Relaxed structures from a DFT study of interstitial H near the interface of GeO2 on Ge(110)

They can include metastable forms and reference structures, such as a clean host or a free molecule. Learned potentials proposed many of the starting structures, and made any amorphous part.

A periodic cell (Ge127H5O71, charge -1), relaxed in HSE06:
203
Lattice="11.3532 0 0 0 12.0419 0 -0.2367 0.3268 27.2834" pbc="T T T"
Ge 2.747 2.085 0.698
Ge 8.507 6.14 0.74
Ge 1.293 0.128 0.848
Ge 2.611 6.169 0.783
Ge 2.633 10.091 0.794
Ge 8.386 10.122 0.822
Ge 7.077 0.13 0.943
Ge 7.235 4.011 0.901
Ge 1.327 4.069 0.89
Ge 8.627 1.978 0.979
Ge 1.183 8.143 1.037
Ge 7.049 8.106 1.056
Ge 4.206 2.107 2.708
Ge 4.23 6.111 2.728
Ge 5.561 0.076 2.843
Ge 5.666 4.069 2.816
Ge 9.973 6.101 2.755
Ge 4.112 10.132 2.806
Ge -0.02 0.042 2.93
Ge 9.806 10.139 2.851
Ge 9.989 2.086 2.969
Ge 0.018 4.102 2.955
H 7.141 6.104 2.966
Ge 5.571 8.17 2.975
Ge 11.248 8.159 3.058
Ge 8.099 6.098 4.304
Ge 7.015 0.084 4.844
Ge 2.805 2.097 4.771
Ge 2.823 6.105 4.793
Ge 1.406 0.068 4.909
Ge 8.47 2.069 4.894
Ge 6.995 4.014 4.874
Ge 1.409 4.109 4.945
Ge 2.794 10.104 4.878
Ge 8.449 10.145 4.886
Ge 1.382 8.102 4.978
Ge 6.999 8.175 4.955
Ge 9.722 6.11 6.663
Ge 4.204 2.095 6.816
Ge 4.226 6.11 6.836
Ge -0.052 0.085 6.883
Ge 5.626 0.094 6.854
Ge 9.924 2.116 6.875
Ge 5.634 4.097 6.894
Ge 11.268 4.187 6.9
Ge 11.262 8.028 6.931
Ge 4.232 10.109 6.87
Ge 9.912 10.095 6.861
Ge 5.651 8.104 6.982
Ge 2.769 2.101 8.82
Ge 2.8 6.112 8.849
Ge 7.083 12.132 8.822
Ge 8.487 2.107 8.855
Ge 1.364 4.12 8.877
Ge 7.089 4.127 8.876
Ge 8.558 6.106 8.858
Ge 1.365 8.101 8.89
Ge 2.785 10.108 8.854
Ge 8.476 10.105 8.857
Ge 1.372 12.123 8.875
Ge 7.09 8.072 8.976
Ge 4.221 2.093 10.795
Ge 9.918 2.135 10.848
Ge 5.632 4.1 10.838
Ge 4.252 10.102 10.813
Ge 5.637 12.124 10.785
Ge -0.031 4.142 10.904
Ge 4.216 6.097 10.867
Ge -0.022 8.105 10.912
Ge 9.902 10.093 10.85
Ge -0.062 12.126 10.871
Ge 9.854 6.12 10.96
Ge 5.65 8.097 10.982
Ge 7.171 12.129 12.677
Ge 2.792 2.07 12.785
Ge 8.468 2.136 12.807
Ge 2.904 10.146 12.831
Ge 1.415 12.087 12.822
Ge 1.372 4.076 12.917
Ge 6.949 4.101 12.895
Ge 2.805 6.1 12.886
Ge 1.456 8.139 12.881
Ge 8.502 10.076 12.851
Ge 8.383 6.108 12.98
Ge 6.993 8.146 13.082
Ge 5.876 0.255 14.679
Ge 9.867 1.941 14.8
Ge 4.206 2.03 14.773
Ge -0.03 8.061 14.821
Ge 9.906 10.037 14.839
Ge 4.357 10.378 14.822
Ge -0.041 12.01 14.779
Ge 11.203 4.004 14.874
Ge 5.448 4.141 14.883
Ge 9.901 6.075 14.915
Ge 4.15 6.242 14.955
Ge 5.523 8.266 15.17
O 7.037 0.336 16.069
O 3.123 1.625 16.13
O 6.723 3.975 16.113
H 9.02 10.031 16.086
O 3.173 10.7 16.094
O 3.028 6.225 16.338
O 0.803 11.965 16.341
O 0.835 4.058 16.36
O 0.81 8.106 16.39
O 9.096 6.33 16.494
Ge 8.467 1.212 16.661
Ge 2.487 12.159 16.739
O 6.144 8.214 16.849
H 6.339 11.454 17.216
Ge 2.034 7.288 17.288
O 5.653 10.941 17.689
O 9.233 12.056 17.736
O 11.134 1.917 17.77
Ge 6.908 3.686 17.815
O 7.996 2.349 17.91
Ge 0.252 3.569 17.925
Ge 9.153 5.802 18.149
O 2.914 8.548 18.087
Ge 6.115 9.358 18.195
O 2.727 0.236 18.45
O 10.272 4.528 18.471
O 7.582 5.119 18.529
O 1.314 6.313 18.539
O 5.435 3.195 18.607
Ge 10.421 0.705 18.813
O 7.735 9.278 18.847
O 1.537 3.601 19.084
O 9.489 7.115 19.256
O 0.156 11.52 19.396
O 3.822 5.27 19.477
Ge 2.084 5.163 19.607
O 5.093 9.05 19.575
Ge 3.384 8.877 19.731
Ge 1.838 11.712 19.831
Ge 4.794 3.937 20.044
Ge 8.272 8.112 20.014
O 9.869 1.624 20.169
O 6.941 7.073 20.422
O 2.482 10.205 20.391
O 3.134 7.62 20.898
O 3.68 3.042 21.013
O 6.155 4.363 21.032
O 1.955 0.817 21.13
O 1.497 5.433 21.217
O 7.507 0.745 21.347
O 8.768 8.945 21.469
Ge 6.681 5.893 21.646
O 4.675 0.483 21.677
Ge 9.002 1.58 21.651
Ge 3.335 1.571 21.865
Ge 1.972 6.921 21.976
O 8.722 3.221 22.083
O 0.567 7.927 22.181
O 6.3 10.389 22.189
Ge 6.234 12.132 22.334
O 5.346 6.525 22.582
O 8.082 5.724 22.679
Ge 7.718 9.527 22.754
O 10.024 0.961 22.909
O 0.03 10.546 23.041
O 2.871 1.884 23.513
Ge 8.63 4.255 23.462
O 2.66 6.483 23.516
Ge 0.255 8.919 23.573
O 8.554 10.749 23.638
O 7.214 8.27 23.822
Ge 10.105 11.503 23.75
O 6.385 0.739 23.946
Ge 5.743 7.364 24.044
O 10.19 4.509 24.192
O 4.556 3.884 24.374
O 10.156 8.391 24.416
O 7.426 3.735 24.614
O 4.451 8.418 24.58
O 1.579 8.739 24.72
Ge 3.057 3.077 24.777
O 1.747 4.241 24.816
Ge 2.03 7.052 25.028
H 3.991 12.281 25.013
O 0.167 2.144 25.186
Ge 5.952 4.446 25.245
O 6.112 6.176 25.246
Ge 0.068 3.896 25.267
Ge 5.461 12.189 25.326
O 10.434 11.663 25.439
O 0.43 6.389 25.453
O 5.984 10.526 25.596
Ge 10.432 7.456 25.872
Ge 4.768 9.356 26.033
O 3.219 2.292 26.33
Ge 10.816 1.057 26.376
O 9.042 6.574 26.388
O 3.059 6.745 26.393
O 3.398 10.268 26.598
O 5.94 0.98 26.77
O 9.314 1.869 26.796
O 5.767 4.06 26.918
H 9.046 10.43 26.874
O -0.232 4.258 26.959
O 5.449 8.273 27.184
O 10.936 8.526 27.152

A periodic cell (Ge127H5O71, charge -1), relaxed in HSE06:
203
Lattice="11.3532 0 0 0 12.0419 0 -0.2367 0.3268 27.2834" pbc="T T T"
Ge 8.418 6.096 0.624
Ge 2.758 2.132 0.704
Ge 2.609 6.128 0.771
Ge 2.637 10.088 0.783
Ge 8.405 10.101 0.825
Ge 7.1 0.105 0.937
Ge 1.33 0.152 0.874
Ge 7.246 3.948 0.857
Ge 8.662 1.938 1.008
Ge 1.271 4.065 0.956
Ge 1.205 8.12 1.02
Ge 7.056 8.09 1.056
Ge 4.248 2.125 2.708
Ge 4.217 6.105 2.726
H 8.511 7.863 2.74
Ge 5.573 0.066 2.83
Ge 5.713 4.109 2.804
Ge 9.561 6.529 2.78
Ge 4.138 10.1 2.804
Ge 9.839 10.181 2.839
Ge -0.024 0.094 2.923
Ge 11.199 4.337 2.946
Ge 10.051 2.167 2.97
Ge 5.598 8.118 2.984
Ge 11.284 8.22 3.045
Ge 7.019 0.081 4.832
Ge 2.818 2.117 4.758
Ge 8.468 2.08 4.841
Ge 1.379 4.1 4.835
Ge 2.828 6.073 4.801
Ge 8.437 10.123 4.848
Ge 1.419 0.085 4.879
Ge 7.037 4.081 4.872
Ge 8.42 6.096 4.909
Ge 1.421 8.094 4.947
Ge 2.804 10.115 4.868
Ge 7.018 8.111 4.974
Ge 5.626 0.097 6.845
Ge 4.199 2.092 6.808
Ge 9.889 2.095 6.847
Ge 4.225 6.108 6.839
Ge 9.888 10.118 6.834
Ge -0.044 0.09 6.856
Ge -0.02 4.093 6.858
Ge 5.626 4.091 6.868
Ge 9.895 6.082 6.877
Ge -0.053 8.1 6.897
Ge 4.218 10.125 6.872
Ge 5.622 8.122 6.969
Ge 2.77 2.091 8.815
Ge 2.797 6.107 8.843
Ge 2.768 10.116 8.849
Ge 7.075 12.129 8.816
Ge 8.488 2.099 8.851
Ge 1.368 4.111 8.879
Ge 7.065 4.098 8.858
Ge 8.491 6.103 8.905
Ge 1.363 8.096 8.89
Ge 8.479 10.109 8.851
Ge 1.352 12.125 8.87
Ge 7.061 8.098 8.959
Ge 4.213 2.088 10.794
Ge 9.91 2.129 10.849
Ge 5.623 4.096 10.834
Ge 4.238 10.099 10.809
Ge 9.896 10.093 10.849
Ge 5.629 12.119 10.78
Ge -0.037 4.133 10.899
Ge 4.208 6.095 10.863
Ge -0.026 8.108 10.91
Ge -0.068 12.124 10.872
Ge 9.856 6.119 10.964
Ge 5.641 8.097 10.981
Ge 7.159 12.124 12.677
Ge 2.786 2.067 12.786
Ge 8.458 2.131 12.807
Ge 2.903 10.144 12.834
Ge 1.411 12.083 12.822
Ge 1.365 4.075 12.914
Ge 6.941 4.095 12.891
Ge 2.802 6.096 12.884
Ge 1.454 8.136 12.879
Ge 8.494 10.073 12.85
Ge 8.372 6.106 12.977
Ge 6.983 8.145 13.082
Ge 5.871 0.252 14.683
Ge 9.857 1.937 14.799
Ge 4.199 2.026 14.774
Ge -0.034 8.059 14.818
Ge 9.901 10.035 14.837
Ge 4.354 10.374 14.829
Ge -0.047 12.01 14.778
Ge 11.195 3.999 14.871
Ge 5.443 4.136 14.881
Ge 9.897 6.073 14.91
Ge 4.145 6.237 14.954
Ge 5.518 8.261 15.178
O 7.03 0.342 16.072
O 3.116 1.622 16.13
O 6.719 3.969 16.107
H 9.016 10.028 16.084
O 3.158 10.697 16.088
O 3.016 6.214 16.328
O 0.795 11.968 16.341
O 0.827 4.053 16.355
O 0.807 8.103 16.386
O 9.089 6.336 16.484
Ge 8.463 1.214 16.666
Ge 2.478 12.157 16.74
O 6.144 8.203 16.853
H 6.336 11.448 17.217
Ge 2.03 7.28 17.284
O 5.645 10.925 17.669
O 9.223 12.058 17.743
O 11.117 1.919 17.767
Ge 6.904 3.69 17.813
O 7.998 2.358 17.91
Ge 0.239 3.57 17.922
Ge 9.143 5.812 18.143
O 2.923 8.535 18.077
Ge 6.113 9.352 18.198
O 2.722 0.231 18.45
O 10.261 4.535 18.459
O 7.571 5.13 18.517
O 1.307 6.307 18.533
O 5.435 3.194 18.605
Ge 10.413 0.709 18.82
O 7.729 9.278 18.857
O 1.525 3.597 19.08
O 9.48 7.121 19.251
O 0.151 11.523 19.395
O 3.815 5.261 19.469
Ge 2.077 5.157 19.604
O 5.088 9.051 19.576
Ge 3.379 8.868 19.725
Ge 1.833 11.707 19.831
Ge 4.791 3.934 20.044
Ge 8.266 8.112 20.026
O 9.869 1.631 20.176
O 6.938 7.069 20.432
O 2.468 10.192 20.38
O 3.133 7.606 20.886
O 3.678 3.029 21.003
O 6.148 4.367 21.032
O 1.961 0.805 21.133
O 1.49 5.428 21.212
O 7.523 0.708 21.341
O 8.767 8.938 21.482
O 4.686 0.475 21.674
Ge 9.003 1.565 21.662
Ge 6.681 5.89 21.66
Ge 3.344 1.561 21.866
Ge 1.973 6.915 21.973
O 8.688 3.195 22.102
O 0.575 7.926 22.183
O 6.306 10.375 22.211
Ge 6.243 12.12 22.336
O 5.355 6.521 22.606
O 8.089 5.712 22.681
Ge 7.727 9.52 22.779
O 10.037 0.946 22.91
O 0.044 10.537 23.052
O 2.88 1.875 23.512
Ge 8.627 4.244 23.474
O 2.675 6.476 23.504
Ge 0.266 8.91 23.582
O 8.57 10.739 23.657
O 7.223 8.259 23.845
Ge 10.122 11.496 23.766
O 6.402 0.744 23.94
Ge 5.745 7.364 24.068
O 10.195 4.485 24.184
O 4.551 3.889 24.355
O 10.163 8.383 24.418
O 7.422 3.746 24.635
O 4.451 8.419 24.59
O 1.584 8.713 24.733
Ge 3.056 3.077 24.771
O 1.747 4.239 24.788
Ge 2.038 7.021 25.022
H 4.008 12.319 25.013
O 0.181 2.141 25.188
Ge 0.076 3.894 25.271
Ge 5.935 4.442 25.25
O 6.098 6.176 25.28
Ge 5.476 12.204 25.325
O 0.432 6.363 25.43
O 10.467 11.656 25.45
O 5.976 10.532 25.579
Ge 10.439 7.428 25.863
Ge 4.744 9.383 26.035
O 3.218 2.307 26.33
O 9.051 6.515 26.335
Ge 10.851 1.053 26.389
O 3.065 6.698 26.382
O 3.371 10.319 26.563
O 5.969 0.983 26.77
O 9.338 1.843 26.813
O 5.733 4.014 26.912
H 9.033 10.416 26.855
O -0.23 4.251 26.959
O 10.925 8.472 27.167
O 5.358 8.35 27.257

A periodic cell (Ge127H5O71, net moment 1 μB), relaxed in HSE06:
203
Lattice="11.3532 0 0 0 12.0419 0 -0.2367 0.3268 27.2834" pbc="T T T"
O 5.631 8.076 0.175
Ge 8.537 6.071 0.622
Ge 2.781 2.121 0.684
Ge 2.591 6.178 0.748
Ge 1.322 0.162 0.847
Ge 2.612 10.093 0.79
Ge 8.473 10.193 0.75
Ge 7.077 0.134 0.915
Ge 7.263 3.973 0.857
Ge 1.316 4.079 0.866
Ge 7.275 8.113 0.876
Ge 8.656 1.953 0.956
Ge 1.159 8.144 1.029
H 6.901 7.99 2.386
Ge 4.242 2.143 2.703
Ge 4.193 6.059 2.681
Ge 5.583 0.101 2.828
Ge 5.726 4.105 2.797
Ge 9.861 6.114 2.773
Ge 4.09 10.196 2.797
Ge 9.822 10.169 2.825
Ge -0.008 0.07 2.919
Ge -0.021 4.14 2.925
Ge 9.99 2.101 2.957
Ge 11.206 8.152 3.036
Ge 5.112 8.131 3.535
Ge 7.001 0.111 4.841
Ge 2.799 2.132 4.754
Ge 2.822 6.11 4.781
Ge 8.448 6.116 4.815
Ge 8.432 10.166 4.841
Ge 1.387 0.115 4.91
Ge 8.445 2.11 4.861
Ge 1.385 4.131 4.907
Ge 7.029 4.12 4.869
Ge 1.393 8.12 4.92
Ge 2.774 10.151 4.867
Ge 7.05 8.136 5.014
Ge 5.603 0.115 6.845
Ge 4.189 2.123 6.799
Ge 4.216 6.14 6.828
Ge 9.869 6.129 6.847
Ge 9.877 10.139 6.836
Ge 11.279 0.123 6.878
Ge 9.86 2.119 6.868
Ge 5.617 4.125 6.867
Ge 11.286 4.121 6.879
Ge -0.055 8.127 6.891
Ge 4.216 10.125 6.856
Ge 5.643 8.13 7.008
Ge 7.055 0.106 8.818
Ge 2.758 2.12 8.808
Ge 2.789 6.132 8.839
Ge 2.771 10.134 8.842
Ge 8.46 2.121 8.864
Ge 1.354 4.141 8.881
Ge 7.05 4.127 8.862
Ge 8.48 6.129 8.896
Ge 1.355 8.12 8.889
Ge 8.467 10.133 8.856
Ge 1.351 12.146 8.87
Ge 7.058 8.121 9.005
Ge 4.203 2.11 10.79
Ge 9.903 2.146 10.848
Ge 5.61 4.12 10.838
Ge 4.226 10.117 10.814
Ge 9.89 10.116 10.849
Ge 5.613 12.138 10.782
Ge -0.045 4.15 10.902
Ge 4.197 6.117 10.865
Ge -0.035 8.128 10.909
Ge -0.07 12.143 10.874
Ge 9.853 6.135 10.953
Ge 5.628 8.117 11.008
Ge 7.151 12.141 12.673
Ge 2.778 2.083 12.783
Ge 8.451 2.146 12.804
Ge 8.486 10.09 12.85
Ge 2.894 10.158 12.84
Ge 1.407 12.099 12.825
Ge 1.361 4.091 12.915
Ge 6.936 4.112 12.89
Ge 2.793 6.114 12.884
Ge 1.443 8.152 12.883
Ge 8.367 6.122 12.968
Ge 6.979 8.16 13.097
Ge 5.863 0.267 14.68
Ge 4.192 2.04 14.772
Ge 9.855 1.951 14.793
Ge -0.042 8.074 14.825
Ge 9.894 10.05 14.838
Ge 4.352 10.385 14.835
Ge -0.054 12.023 14.778
Ge 11.19 4.012 14.869
Ge 5.436 4.149 14.881
Ge 9.894 6.085 14.905
Ge 4.14 6.249 14.954
Ge 5.515 8.271 15.189
O 7.029 0.361 16.06
O 3.105 1.635 16.123
O 6.713 3.981 16.106
H 9.001 10.044 16.08
O 3.148 10.71 16.084
O 2.999 6.216 16.316
O 0.788 11.977 16.339
O 0.823 4.066 16.351
O 0.8 8.111 16.392
O 9.073 6.335 16.473
Ge 8.464 1.226 16.655
Ge 2.471 12.17 16.739
O 6.152 8.211 16.857
H 6.34 11.463 17.199
Ge 2.028 7.286 17.284
O 5.646 10.937 17.642
O 9.223 12.065 17.728
O 11.115 1.929 17.758
Ge 6.907 3.697 17.809
O 8.009 2.372 17.899
Ge 0.236 3.579 17.918
Ge 9.14 5.819 18.134
O 2.943 8.533 18.065
Ge 6.119 9.372 18.193
O 2.717 0.241 18.448
O 10.262 4.548 18.457
O 7.57 5.137 18.52
O 1.314 6.319 18.543
O 5.45 3.186 18.612
Ge 10.411 0.715 18.805
O 7.733 9.306 18.86
O 1.521 3.601 19.078
O 9.479 7.133 19.235
O 0.144 11.532 19.394
O 3.823 5.255 19.456
Ge 2.086 5.156 19.598
O 5.095 9.089 19.574
Ge 3.389 8.879 19.713
Ge 1.828 11.708 19.826
Ge 4.798 3.933 20.04
Ge 8.271 8.125 20.013
O 9.859 1.637 20.16
O 6.939 7.087 20.426
O 2.455 10.187 20.368
O 3.17 7.614 20.878
O 3.692 3.023 21.004
O 6.141 4.38 21.044
O 1.965 0.799 21.138
O 1.532 5.422 21.221
O 7.525 0.707 21.356
O 8.784 8.931 21.48
Ge 9.004 1.574 21.647
Ge 6.688 5.905 21.648
O 4.692 0.454 21.663
Ge 3.357 1.549 21.853
Ge 2.014 6.916 21.961
O 8.691 3.206 22.086
O 0.606 7.917 22.164
O 6.319 10.357 22.221
Ge 6.243 12.102 22.334
O 5.384 6.551 22.621
O 8.093 5.727 22.679
Ge 7.755 9.52 22.775
O 10.044 0.966 22.899
O 0.05 10.54 23.003
O 2.93 1.861 23.513
Ge 8.65 4.258 23.453
O 2.724 6.507 23.501
Ge 0.288 8.92 23.541
O 8.592 10.745 23.655
Ge 10.143 11.506 23.73
O 7.264 8.285 23.884
O 6.384 0.697 23.954
O 10.229 4.509 24.146
Ge 5.802 7.369 24.084
O 4.585 3.908 24.357
O 10.195 8.37 24.388
O 7.466 3.752 24.637
O 4.51 8.389 24.685
O 1.611 8.763 24.698
Ge 3.093 3.08 24.751
O 1.779 4.237 24.77
Ge 2.098 7.088 25.006
H 3.989 12.213 25.015
O 0.196 2.14 25.149
Ge 0.103 3.892 25.22
Ge 5.977 4.448 25.243
O 6.157 6.182 25.3
Ge 5.46 12.152 25.33
O 0.513 6.392 25.439
O 10.51 11.657 25.415
O 6.004 10.505 25.683
Ge 10.493 7.428 25.831
Ge 4.782 9.342 26.133
Ge 10.86 1.061 26.349
O 3.241 2.314 26.319
O 9.167 6.44 26.338
O 3.099 6.779 26.397
O 3.372 10.245 26.601
O 5.927 0.984 26.758
O 9.342 1.842 26.777
H 9.153 10.586 26.824
O 5.765 4.034 26.91
O -0.211 4.238 26.915
O 10.915 8.504 27.138

A periodic cell (Ge127H5O71, charge +1), relaxed in HSE06:
203
Lattice="11.3532 0 0 0 12.0419 0 -0.2367 0.3268 27.2834" pbc="T T T"
O 5.574 8.032 0.047
Ge 2.771 2.123 0.673
Ge 8.501 6.072 0.683
Ge 2.609 6.171 0.743
Ge 2.538 10.126 0.7
Ge 1.271 0.194 0.815
Ge 8.392 10.117 0.804
Ge 7.067 0.114 0.901
Ge 7.234 3.966 0.865
Ge 1.311 4.079 0.876
Ge 8.634 1.949 0.965
Ge 1.163 8.13 1.023
Ge 7.111 8.059 0.959
H 4.957 9.13 2.624
Ge 4.221 2.142 2.704
Ge 4.178 6.03 2.724
Ge 5.599 0.136 2.835
Ge 5.718 4.084 2.818
Ge 9.864 6.101 2.803
Ge 9.811 10.142 2.832
Ge 3.908 10.412 2.78
Ge -0.019 0.049 2.907
Ge -0.02 4.125 2.931
Ge 9.985 2.087 2.959
Ge 5.869 7.765 3.017
Ge 11.212 8.14 3.035
Ge 2.809 2.108 4.764
Ge 2.825 6.098 4.82
Ge 1.392 0.085 4.895
Ge 7.006 0.089 4.859
Ge 8.458 2.087 4.872
Ge 1.397 4.111 4.903
Ge 7.037 4.095 4.884
Ge 8.489 6.072 4.864
Ge 1.373 8.086 4.933
Ge 2.768 10.102 4.922
Ge 8.453 10.154 4.864
Ge 7.108 8.103 5.062
Ge 4.192 2.1 6.814
Ge -0.051 0.093 6.882
Ge 5.618 0.104 6.864
Ge 9.885 2.095 6.87
Ge -0.035 4.096 6.896
Ge 5.631 4.094 6.882
Ge 4.221 6.1 6.858
Ge 9.9 6.093 6.889
Ge -0.05 8.107 6.918
Ge 4.235 10.116 6.887
Ge 9.888 10.121 6.861
Ge 5.629 8.1 7.002
Ge 2.771 2.094 8.829
Ge 7.07 12.132 8.835
Ge 8.483 2.099 8.872
Ge 1.37 4.112 8.904
Ge 7.062 4.098 8.878
Ge 2.794 6.109 8.864
Ge 8.486 6.102 8.915
Ge 1.365 8.098 8.91
Ge 2.777 10.111 8.864
Ge 8.473 10.113 8.872
Ge 1.362 12.123 8.883
Ge 7.066 8.099 8.992
Ge 4.214 2.088 10.809
Ge 4.239 10.1 10.828
Ge 5.626 12.12 10.799
Ge 9.912 2.125 10.864
Ge -0.041 4.13 10.916
Ge 5.62 4.097 10.852
Ge 4.208 6.096 10.881
Ge -0.029 8.11 10.927
Ge 9.895 10.095 10.867
Ge -0.063 12.121 10.887
Ge 9.858 6.117 10.971
Ge 5.637 8.098 11.005
Ge 7.159 12.124 12.69
Ge 2.781 2.065 12.796
Ge 8.457 2.13 12.82
Ge 1.415 12.077 12.839
Ge 1.366 4.074 12.927
Ge 6.942 4.095 12.904
Ge 2.796 6.097 12.894
Ge 1.454 8.139 12.895
Ge 2.909 10.141 12.856
Ge 8.489 10.074 12.866
Ge 8.372 6.106 12.983
Ge 6.983 8.143 13.101
Ge 5.867 0.256 14.696
Ge 9.857 1.941 14.81
Ge 4.195 2.026 14.785
Ge -0.038 8.065 14.834
Ge -0.054 12.012 14.79
Ge 11.193 3.999 14.88
Ge 5.439 4.134 14.893
Ge 9.902 6.075 14.916
Ge 9.897 10.038 14.852
Ge 4.365 10.371 14.858
Ge 4.139 6.231 14.964
Ge 5.513 8.248 15.198
O 7.03 0.358 16.073
O 3.103 1.621 16.128
O 6.723 3.966 16.107
H 9.003 10.031 16.092
O 3.127 10.697 16.07
O 2.994 6.208 16.319
O 0.828 4.053 16.356
O 0.807 8.112 16.395
O 0.783 11.969 16.351
O 9.076 6.333 16.476
Ge 8.462 1.222 16.675
Ge 2.468 12.156 16.745
O 6.14 8.161 16.866
H 6.339 11.432 17.199
Ge 2.028 7.281 17.29
O 5.627 10.883 17.581
O 9.218 12.059 17.743
O 11.11 1.921 17.759
Ge 6.905 3.694 17.816
O 8.004 2.368 17.917
Ge 0.235 3.57 17.923
Ge 9.139 5.814 18.138
O 2.944 8.526 18.072
Ge 6.108 9.339 18.189
O 2.724 0.223 18.453
O 10.259 4.54 18.454
O 7.566 5.137 18.52
O 1.306 6.313 18.542
O 5.434 3.19 18.6
Ge 10.413 0.71 18.815
O 7.725 9.296 18.847
O 1.52 3.593 19.082
O 9.478 7.128 19.24
O 0.144 11.523 19.396
O 3.814 5.261 19.462
Ge 2.077 5.152 19.599
O 5.09 9.084 19.579
Ge 3.384 8.876 19.722
Ge 1.826 11.702 19.831
Ge 4.789 3.934 20.033
Ge 8.268 8.124 20.008
O 9.875 1.64 20.17
O 6.93 7.094 20.425
O 2.454 10.184 20.381
O 3.155 7.616 20.892
O 3.68 3.037 21.008
O 6.146 4.37 21.024
O 1.955 0.802 21.135
O 1.506 5.423 21.216
O 7.52 0.729 21.341
O 8.773 8.941 21.471
Ge 9.005 1.58 21.648
Ge 6.675 5.898 21.633
O 4.679 0.474 21.677
Ge 3.338 1.563 21.851
Ge 1.989 6.914 21.957
O 8.706 3.212 22.1
O 0.583 7.915 22.18
O 6.304 10.38 22.204
Ge 6.24 12.124 22.321
O 5.353 6.52 22.599
O 8.072 5.733 22.676
Ge 7.728 9.522 22.756
O 10.024 0.953 22.908
O 0.04 10.536 23.05
O 2.889 1.879 23.509
Ge 8.633 4.271 23.456
O 2.685 6.483 23.501
Ge 0.263 8.907 23.563
O 8.569 10.722 23.667
Ge 10.11 11.495 23.741
O 6.405 0.718 23.944
O 7.22 8.282 23.851
Ge 5.757 7.368 24.047
O 10.197 4.553 24.178
O 4.57 3.901 24.359
O 10.167 8.354 24.407
O 7.448 3.77 24.644
O 4.459 8.409 24.612
Ge 3.073 3.086 24.749
O 1.57 8.725 24.739
O 1.767 4.253 24.812
Ge 2.056 7.044 25.007
H 3.993 12.259 24.986
O 0.153 2.172 25.138
Ge 0.079 3.927 25.234
Ge 5.956 4.466 25.237
O 6.106 6.201 25.286
Ge 5.463 12.177 25.304
O 10.447 11.67 25.436
O 0.469 6.363 25.476
O 5.984 10.521 25.65
Ge 10.456 7.421 25.852
Ge 4.746 9.364 26.049
Ge 10.808 1.092 26.324
O 3.227 2.308 26.315
O 9.103 6.486 26.389
O 3.083 6.745 26.384
O 3.365 10.294 26.57
O 5.92 0.981 26.757
O 9.296 1.869 26.771
H 9.029 10.412 26.841
O 5.745 4.055 26.91
O -0.227 4.234 26.944
O 10.905 8.487 27.16
